When Ge2TeSe4S2 in Cm is calculated with rev-vdW-DF2, the ΔH_f is -0.10 eV atom⁻¹. When the (110) facet of PtIrLa3 in C2/m (8.2 Å film) is calculated with r²SCAN+SOC, the average DOS within approximately ±0.2 eV of the Fermi level is 0.901 states/eV per atom. We ran DFT (LDA) on the (10-10) surface of Au3Cu2Zn3 in P-62m (12.1 Å film) and found that its average DOS within approximately ±0.2 eV of the Fermi level is 0.304 states/eV per atom. We ran DFT (r2SCAN) on a cobalt substitutional on nickel (site 2 of 3) in Ni5Ba6O15 in R32 (1 in 5) and found that its calculated max. energy gap near E_F is 0.609 eV and its calculated E_LUMO − E_HOMO is 0.000 eV. When a neutral missing arsenic atom in Fr2GeAs2 in C2/c (30-atom cell) is calculated with DFT (r2SCAN), the total magnetization of the cell is 1 Bohr magnetons and the maximum local spin moment is 0.168 Bohr magnetons. We ran vdW-DF-cx on a (100)-cut slab of RhIr8 (about 8 Å thick ({110} on the underlying cubic axes), with Co for the outermost Ir) and found that its workfunction is 4.62 eV. When a (100)-cut slab of ordered Sc0.2In0.8N (about 7 Å thick ({310} on the underlying cubic axes), with Y for the outermost In) is calculated with DFT (PBEsol), the calculated band gap E_g is 0.39 eV. We ran DFT (r2SCAN) on UKCsBr6 in F-43m (remark: doubtful: the cell and its end members may not have kept one structure) and found that its ΔH_mix relative to Cs2UBr6 (Fm-3m) and K2UBr6 (Fm-3m) is 2.100 meV per atom.